Calculated properties

Q: What does DFT (r2SCAN) give for AgBaGe2Mg in I-4m2, no. 119?
A: The free-carrier plasma frequency is 4.00 eV, the RMS Fermi velocity is 7.40 ×10⁵ m/s, the ρ_0 × λ is 23.1 ×10⁻¹⁶ Ω m², the smallest intraband plasma frequency is 3.67 eV, the maximum Drude plasma frequency is 4.16 eV and the ρλ product along the best axis is 22.2 ×10⁻¹⁶ Ω m².

Q: What does DFT (r2SCAN) give for BiGaO3 in R3c, no. 161?
A: The effective mass of conduction electrons within the a–b plane is 0.61 m_0 and the electron effective mass m_e* along the c direction is 0.48 m_0.

Task: estimate the DFT (r2SCAN) result for TaNi2Ru in I4/mmm.
Answer: free-carrier plasma frequency 3.61 eV, RMS Fermi velocity 4.07 ×10⁵ m/s, ρ_0 × λ 17.7 ×10⁻¹⁶ Ω m², smallest intraband plasma frequency 3.53 eV, maximum Drude plasma frequency 3.76 eV and ρλ product along the best axis 17.1 ×10⁻¹⁶ Ω m²

Task: estimate the DFT (r2SCAN) result for Pt4Si12Sr in Im-3, no. 204.
Answer: electronic density of states N(E_F) with SO coupling 0.46 per eV per atom

Task: estimate the DFT (r2SCAN) result for Ag2Pd(NO2)4 in P21/c.
Answer: bulk modulus B 24 GPa

Task: estimate the DFT (r2SCAN) result for N4Zr3 in Pnma, no. 62.
Answer: stiffness coefficient c11 235 GPa, stiffness coefficient c12 141 GPa, stiffness coefficient c13 133 GPa, stiffness coefficient c22 426 GPa, stiffness coefficient c23 127 GPa and stiffness coefficient c33 467 GPa

Q: What does DFT (r2SCAN) give for F6GaHgLi in P-31c, no. 163?
A: The energy separation ΔE to the next valence band is 0.00 eV.

Task: estimate the DFT (r2SCAN) result for CaCu6As2 in P4/mmm.
Answer: free-carrier plasma frequency 5.20 eV, RMS Fermi velocity 7.17 ×10⁵ m/s, ρ_0 × λ 14.1 ×10⁻¹⁶ Ω m², smallest intraband plasma frequency 4.96 eV, maximum Drude plasma frequency 5.32 eV and ρλ product along the best axis 13.6 ×10⁻¹⁶ Ω m²

Task: estimate the r2SCAN+U+rVV10 result for ClF3Ni in P1, no. 1.
Answer: V/N 16.0 A^3/atom

Task: estimate the DFT (r2SCAN) result for the Mössbauer hyperfine parameters of 121Sb in HSbZr in P-6m2, no. 187.
Answer: δ(Sb) relative to InSb 1.37 mm/s, Sb quadrupole coupling constant -0.36 mm/s, main component V_zz of the EFG tensor at Sb 0.82 ×10²¹ V/m² and η_Q(Sb) 0.00

Task: estimate the r2SCAN+rVV10 result for AuCeKSe3 in Cmcm, no. 63.
Answer: m_e*[100] 18 m_0

Task: estimate the DFT (r2SCAN) result for AgIr2Y4 in R-3m, no. 166.
Answer: main component V_zz of the EFG tensor at Ag -0.28 ×10²¹ V/m² and η_Q(Ag) 0.00

Task: estimate the DFT (r2SCAN) result for PdRhScY in F-43m, no. 216.
Answer: number of 4d electrons per palladium atom in filled states 9.3 and occupied Pd 4d band center relative to the Fermi level -3.68 eV

Q: What does r2SCAN with spin–orbit coupling give for FeMnZr2 in P4/mmm, no. 123?
A: The magnetic anisotropy constant K is 0.59 MJ/m³, the anisotropy energy E_ani is 0.13 meV per magnetic atom, the μ₀H_a is 2.6 T, the hardness parameter κ is 1.51, the theoretical maximum energy product is 65 kJ/m³ and the net spin magnetization is 0.57 T.

Task: estimate the DFT (r2SCAN) result for Mn3S6Ti in R3, no. 146.
Answer: stiffness coefficient c11 132 GPa, stiffness coefficient c12 64.9 GPa, stiffness coefficient c13 59.8 GPa, stiffness coefficient c33 129 GPa, stiffness coefficient c44 31.5 GPa and stiffness coefficient c14 -2.9 GPa

Q: What does r2SCAN+rVV10 give for AuBrGaI3 in P1, no. 1?
A: The hole effective mass at 4° from the c axis is 0.45 m_0, the hole effective mass m_h* at 10° to the [1−10] axis is 4.9 m_0 and the hole effective mass m_h* at 20° to the [111] axis is 8.5 m_0.